{"formula": "free-standing (001) slab of polar orthorhombic (Pca21) ZrO2 with 6 cation layers", "case": "polar axis c, 1×2 cell, with 2 × (OH⁻ added on the positive face and H⁺ added on the negative face), doped with 2 Dy for Zr and 1 O vacancy per 53 Å² cell, dopants in the middle layers", "xc": "LDA on r²SCAN+rVV10 geometries", "remark": "not checked against measurements; the doped film is only metastable; includes a rearrangement of a face", "Dy incorporation energy per Dy (bixbyite Dy2O3 in, monoclinic ZrO2 out) [eV per Dy]": -0.155}
{"formula": "a free-standing (-111) film of 6 cation layers cut from monoclinic (P21/c) HfO2", "case": "bare, doped with 2 Dy for Hf and 1 O vacancy per 44 Å² cell, dopants in the second cation layer", "xc": "one-shot HSE06 on r²SCAN+rVV10 orbitals and geometries", "remark": "not checked against measurements; includes a move of the O vacancy to the surface", "Dy incorporation energy per Dy (bixbyite Dy2O3 in, monoclinic HfO2 out) [eV per Dy]": 0.292}
{"formula": "isolated TiO2(101) slab of 6 cation layers cleaved from bulk anatase (I41/amd)", "case": "2×1 cell, bare, doped with 2 Dy for Ti and 1 O vacancy per 39 Å² cell, dopants in the second cation layer", "xc": "r²SCAN+rVV10", "remark": "not checked against measurements", "solution energy (taking up bixbyite Dy2O3 and giving off rutile TiO2) [eV per Dy]": 0.816, "change in vacuum-level discontinuity on dopant incorporation (surface near the dopants minus remote surface) [eV]": -0.44}